| formula | system | method | remark | result |
|---|---|---|---|---|
| gaseous Ru(C6H6)⁻ | quartet, anion of: (benzene)ruthenium | ωB97X-D3(BJ) | - | stockholder (Hirshfeld) charge on Ru -0.38 e; Hirshfeld charge on the benzene ligand -0.61 e; net Hirshfeld spin population at the Ru site 2.79; Hirshfeld spin population on the benzene ligand 0.21 |
| N_O in amorphous In-Ga-Zn-O (In:Ga:Zn = 1:3:2) | O site, first coordination shell in the undefected structure: 3 Ga at 1.87, 1.87, 1.88 Å | DFT-r2SCAN | a learned potential made the glass; not checked against measurements, and a related check on crystals missed; a single hole may be bound too weakly; one site in one model | transition level ε(0/+1) measured down from the CBM 1.71 eV; transition level ε(-1/0) measured down from the CBM 0.73 eV; transition level ε(0/+1) measured from the VBM 0.06 eV; transition level ε(-1/0) measured from the VBM 1.04 eV |
| amorphous oxide with a metal composition of In:Ga:Zn = 2:1:1 | O atom (bonded to 1 In, 1 Ga and 1 Zn; 2.86 Å from the defect) at an O vacancy (charge 0; the missing O was bonded to 4 In; nearest metals In at 1.7 Å, In at 1.9 Å, In at 2.4 Å, In at 2.7 Å and In at 3.6 Å) | HSE06 on r2SCAN geometries | such values missed their lab check; a learned potential made the glass | ¹⁷O quadrupolar coupling constant C_Q 2.92 MHz |
| methylated amorphous SiO2 (a model of SiOCH), with 2.8 Si-CH3 and 1.4 OH per nm² | reaction OH* + Hacac → acac* + H2O (Hacac = acetylacetone (enol)), 1.45 nm² cell, gas at 10 Pa | transition-state theory on HSE06-D3(BJ)//r2SCAN+rVV10 | r2SCAN+rVV10 missed its lab check on sticking probabilities; a higher saddle may lie on the way; a lower path may exist; one patch of a glass that a learned potential made; the slab may have a lower form | Arrhenius activation energy for reaction from the adsorbed state (250 °C) 1.42 eV; log10 of the first-order rate constant for reaction of the adsorbed species, in s⁻¹, at 250 °C -1.6; log10 of the reverse rate constant in s⁻¹ at 250 °C 7.9; log10 of the reactive uptake coefficient at 250 °C -11.6 |
| Fe(CO)5 on the bare copper (111) surface | coverage 1.14 per nm², reacted: split into FeC4O4 (on Cu) and CO (on Cu), 1 Fe-C bond opened | r2SCAN+rVV10 | this method missed its lab check; other products may be lower | reactive adsorption energy E_ads vs. gas-phase adsorbate (more negative = stronger binding) -1.85 eV |
| amorphous In-Ga-Zn oxide (In:Ga:Zn = 3:1:2) | O atom (bonded to 2 In and 2 Zn; 3.33 Å from the defect) at an O vacancy holding one H (charge +1; as H on metal; the missing O was bonded to 3 In and 1 Zn; nearest metals Zn at 2.0 Å, In at 2.2 Å, In at 2.5 Å, In at 2.5 Å and In at 3.6 Å) | DFT-r2SCAN | such values missed their lab check; a learned potential made the glass | ¹⁷O quadrupolar coupling constant C_Q -2.49 MHz; ηQ 0.75 |
| beta-Si3N4 | nearest-neighbor O_{i}–O_{i} pair, charge -2, on the N site with 3 Si at 1.73 to 1.74 Å, atom: O with 2 Si at 1.61 to 1.76 Å, part of the defect | HSE06 ΔSCF on r2SCAN geometries | such values missed their lab check | O 1s core-level binding energy shift relative to substitutional O on the N site in charge state +1 -4.36 eV |
| bare α-Al2O3(0001) | C atom (bonded to 3 H and C; 2.9 Å above the adsorbate-free surface's top heavy atom) of intact adsorbed AlEt3, coverage 0.73 per nm² | r2SCAN ΔSCF on r2SCAN+rVV10 geometries | not checked against measurements; at best metastable, as a reacted form is lower | shift in carbon 1s binding energy from that of carbon bonded to 3 H and one C in the gas-phase AlEt3 monomer -0.64 eV; initial-state part of the C 1s shift (relative to C bonded to 3 H and C in gaseous AlEt3) 0.32 eV; final-state (screening) part of the C 1s shift (relative to C bonded to 3 H and C in gaseous AlEt3) -0.96 eV |
| Mg/Hf co-substituted wurtzite AlN with cation-site fractions of 16.7% Mg and 16.7% Hf | (0001) thin film under +2% biaxial strain, one quasirandom Al32Mg8Hf8N48 supercell | r2SCAN+rVV10 | - | effective coordination of N atoms 3.8; average bond distance of N to its bonded neighbors 1.956 angstrom |
| bare ruthenium(0001) | reaction HfCp(NMe2)3 → C11H22HfN3* + H* (by C-H scission; HfCp(NMe2)3 = (cyclopentadienyl)tris(dimethylamido)hafnium) at a full inhibitor layer of N,N-dimethylaniline (bound by PhNMe2 → C8H10N* + ½ H2; 1.9 per nm²), cell footprint 1.57 nm², gas pressure set to 10 Pa | transition-state theory on r2SCAN+rVV10 | not checked against measurements; a product has no bond to the surface, and might desorb; assumes that the H is carried off; with estimated vibrations | base-10 logarithm of the per-site net rate in s⁻¹ at 150 °C, assuming no competing reactions -12.4; base-10 logarithm of the per-site net rate in s⁻¹ at 250 °C, assuming no competing reactions -11.3; base-10 logarithm of the per-site net rate in s⁻¹ at 350 °C, assuming no competing reactions -10.6 |
| gas-phase reaction Hf(OMe)3(OiPr) → HfH(OMe)3 + Me2CO | - | transition-state theory on r2SCAN-D4//PBE0-D3(BJ) | not checked against measurements; the saddle lies below the separated products | log10(k∞/s⁻¹) at 200 °C -6.8; log10(k∞/s⁻¹) at 300 °C -3.3; log10(k∞/s⁻¹) at 400 °C -0.8 |
| amorphous oxide with a metal composition of In:Ga:Zn = 4:1:1 | O atom (bonded to 4 In at 2.07 to 2.32 Å), undefected host, quenched structure no. 3 | DFT-r2SCAN | such values missed their lab check; a learned potential made the glass | ¹⁷O quadrupolar coupling constant C_Q -2.69 MHz; ηQ 0.39 |